rev-vdW-DF2 gives tetragonal nickel monoxide (#139) (remark: not the ground state) a lattice parameter a of 2.941 Å and a c-axis length of 4.156 Å.

DFT-PBEsol predicts that Sc5Al3N8 (Cmm2) has a lattice parameter a of 6.111 Å, a length of lattice vector b of 8.732 Å, a c-axis length of 6.107 Å, a density of 4.257 g/cm³, a nearest-neighbor distance averaged over all atoms of 2.114 Å and a mean nearest-neighbour (NN) distance of aluminum for a coordination number of 6 of 2.118 Å.

DFT-PBEsol predicts that a (110) film of platinum dialuminide (slab thickness of about 8 Å) has a lattice parameter a of 4.166 Å, a length of lattice vector b of 5.892 Å, a nearest-neighbor distance averaged over all atoms of 2.499 Å and a separation of the outermost nuclei along the surface normal of 6.079 Å.

DFT-PBEsol gives the point defect Al_Si (3-fold site) in orthorhombic ordered Si0.5Sn0.5 (#40) (substitution level 1/16) a lattice parameter a of 5.266 Å, a length of lattice vector b of 6.168 Å, a c-axis length of 10.45 Å, an average distance from the dopant site to its nearest neighbor of 2.526 Å and a lattice volume change on a per-atom basis of -0.105 %.

DFT-PBEsol predicts that the point defect Al_Sn in monoclinic Pb2SnSe2Te (#12) (substitution level 1/5) has a lattice parameter a of 7.489 Å, a length of lattice vector b of 13.05 Å, a c-axis length of 4.318 Å, a mean distance between the dopant and its 6 nearest neighbours of 2.728 Å and a lattice volume change on a per-atom basis of -1.404 %.

DFT-PBEsol gives the point defect Cd_Ga (site 4 of 4) in monoclinic ordered Ga0.5Al0.5P0.375As0.625 (#6) (substitution level 1/8) a lattice parameter a of 6.811 Å, a length of lattice vector b of 3.962 Å, a c-axis length of 13.06 Å, a mean distance between the dopant and its 4 nearest neighbours of 2.533 Å and a lattice volume change on a per-atom basis of 1.115 %.

DFT-r2SCAN gives trigonal AlTaHfC (#164) a lattice parameter a of 3.166 Å and a c-axis length of 14.12 Å.

DFT-PBE gives the point defect Sb_Si (next to 4 Si) in hexagonal ordered Sn0.25Si0.75 (#187) (substitution level 1/24) a lattice parameter a of 4.091 Å, a c-axis length of 13.44 Å, a mean distance between the dopant and its 4 nearest neighbours of 2.651 Å and a lattice volume change on a per-atom basis of 1.831 %.

DFT-PBEsol predicts that monoclinic ordered In0.375Al0.625Sb (#6) has a lattice parameter a of 7.717 Å, a length of lattice vector b of 4.455 Å and a c-axis length of 14.76 Å.

DFT (LDA) gives cubic ordered Ga0.25Al0.75N (#215) a lattice parameter a of 4.378 Å.

DFT (LDA) predicts that rhombohedral HfCaO2F2 (#160) has a lattice parameter a of 3.657 Å, a c-axis length of 18.04 Å, a density of 6.877 g/cm³, a nearest-neighbor distance averaged over all atoms of 2.123 Å and a shortest nearest-neighbor distance of 1.948 Å.

DFT-r2SCAN gives Pb substituting for Ga (site 2 of 2) in Ga2Al3As5 (Cm) (1 in 6) a lattice parameter a of 7.019 Å, a length of lattice vector b of 4.050 Å, a c-axis length of 16.69 Å, a mean distance between the dopant and its 4 nearest neighbours of 2.760 Å and a lattice volume change on a per-atom basis of 2.938 %.